Calculated properties

cubic BaF2, (001)-plane biaxial strain: -3%
functional: GW (G0W0@PBE)
theoretical E_g (direct): 9.855 eV
experiment: unstrained BaF2 (fluorite, Fm-3m): smallest direct gap = 11.0 eV (single crystal, Γ15-Γ1 interband transition, above exciton peak, reflection spectra)